DFT results

compound	case	theory	remark	core-level O 1s binding energy (from the vacuum level of the adsorbate-free surface, calibrated to one measured line) [eV]	core-level O 1s binding-energy shift (relative to the substrate's own line) [eV]
SiO2 (amorphous, dried, strained and exposed Si, free OH: 1.4/nm²)	surface O atom (bonded to Cl of the adsorbate; 1.3 Å above the adsorbate-free surface's top heavy atom) beside reacted ClF3 (split into ClFO (with O from the slab, with no bond to the surface) and 2 × F (on Si)), surface concentration Γ = 0.69 nm⁻²	HSE06 ΔSCF on r2SCAN+rVV10 geometries	its lab check passed, but had no case like this; one small patch, and a learned potential made the glass; the surface is metastable, as it has a lower form; other products may be lower; less sure, as electrons probably drifted into a level that the hole pulls down	539.77	1.61
fluorinated (-111) face of monoclinic-phase HfO2 carrying 18.3 fluorine atoms per square nanometer	O atom (bonded to Mo) of intact adsorbed MoO2Cl2, surface concentration Γ = 0.76 nm⁻²	PBEsol ΔSCF on r2SCAN+rVV10 geometries	its lab check passed, but had no case like this; the surface is metastable, as it has a lower form; a bond of the surface opens	538.53	0.70
a-Al2O3 (7.2 OH/nm²)	surface O atom (bonded to H and Al, and to Al of the adsorbate; 0.2 Å below the adsorbate-free surface's top heavy atom) beside intact adsorbed AlHMe2, surface concentration Γ = 0.90 nm⁻²	PBEsol ΔSCF on r2SCAN+rVV10 geometries	its lab check passed, but had no case like this; one small patch, and a learned potential made the glass; the surface is metastable, as it has a lower form; a bond of the surface opens	537.98	1.94